First-principles data

SSeZr in No. 31 was studied in r²SCAN+rVV10, where its electron effective mass equals 0.73 m_0.